| compound | case | functional | remark | insertion energy of the intact molecule from the gas phase to a site beside the bond in the empty glass [eV] |
|---|---|---|---|---|
| amorphous As2Se3 | reaction Se-Se + HF → Se-F + H-Se of one molecule with one Se-Se bond, at one 2.35 Å bond picked for a low transition state, for a low product and as typical, with the attacked Se bonded to 1 Se and 1 As, and the leaving Se to 1 Se and 1 As at an angle of 101° to the bond | PBE0-D3(BJ) on r2SCAN+rVV10 geometries | not checked against measurements; a learned potential made the glass | -0.22 |
| a-GeSe | reaction Ge-Se + H2O → Ge-OH + H-Se of one molecule with one Ge-Se bond, at one 2.4 Å bond picked for a low product, with the attacked Ge bonded to 4 Se, and the leaving Se to 2 Ge at an angle of 94° to the bond | r2SCAN on r2SCAN+rVV10 geometries | not checked against measurements; a learned potential made the glass | 0.03 |